First-principles data

DFT-PBEsol predicts that trigonal Pt2NiCuAl5 [P3m1] (-0.75% uniaxial strain along [0001]) (remark: doubtful) has an energy relative to the unstrained cell of 0.248 meV/atom. HSE06@PBE gives tetragonal Cs2LiBiCl6 [P4/mmm] a calculated smallest direct gap of 2.359 eV.